| formula | method | result |
|---|---|---|
| Cmcm InPO4(010) on P42/mnm MgF2(101) | r²SCAN+rVV10 with HSE06 band edges | VBM of InPO4 relative to MgF2 1.60 eV; CBM of InPO4 relative to MgF2 -3.50 eV |
| cubic YNiSb (110) deposited on tetragonal ZrO2 (100) | r²SCAN+rVV10 | work per unit area to separate the interface into two free surfaces 1.46 J/m^2; shortest film–substrate distance 1.94 angstrom; interfacial dipole shift 0.74 eV |